When the band of the scissor of NH2 bonded to Si (2 modes per cell) at the reacting site after the step N-H* + Mo(NtBu)2(NMe2)2 → N-Mo(NtBu)2(NMe2)* + HNMe2 on β-Si3N4(0001) functionalized with NH2 at 6.0/nm² and NH at 6.0/nm² (1.5 nm² supercell) is calculated with rev-vdW-DF2 (remark: not checked against measurements; the product may have lower forms), the surface-normal component of the infrared intensity per cell is 36 km/mol. We ran harmonic transition-state theory on rev-vdW-DF2 on hydrogen transfer from adsorbed SiHF to the Si-terminated HfSi(210) surface (b < c < a setting) to form adsorbed SiF (remark: this method missed its lab check on barriers) and found that its base-10 logarithm of the forward reaction rate constant in s⁻¹ at 200 °C is 8.4, its base-10 logarithm of the forward reaction rate constant in s⁻¹ at 300 °C is 9.3, its base-10 logarithm of the forward reaction rate constant in s⁻¹ at 400 °C is 10.0 and its log10 k_b (s⁻¹ per site, unit coverages) at 300 °C is 11.5. When InAs (F-43m) (in uniaxial strain normal to (100), lateral lattice held) is calculated with DFT (r2SCAN), the volume change at 36% tensile strain is 36.0 %, the volume change at 39% tensile strain is 39.0 %, the volume change at 42% tensile strain is 42.0 % and the volume change at 45% tensile strain is 45.0 %. When gaseous HfCl3(OiPr) (name: trichloro(isopropoxo)hafnium) is calculated with G0W0@ωB97X-D3(BJ)//ωB97X-D3(BJ) (remark: not checked against measurements), the IE of occupied level 13, numbered from the top with degenerate levels merged is 17.1 eV, the IE of occupied level 14, numbered from the top with degenerate levels merged is 20.1 eV, the IE of occupied level 15, numbered from the top with degenerate levels merged is 23.1 eV, the IE of occupied level 16, numbered from the top with degenerate levels merged is 24.5 eV, the IE of occupied level 17, numbered from the top with degenerate levels merged is 25.0 eV and the IE of occupied level 18, numbered from the top with degenerate levels merged is 30.9 eV.